Computed values

TaW (Cmme); r2SCAN (remark: without LO-TO splitting); ω_max(Γ) 198 cm^-1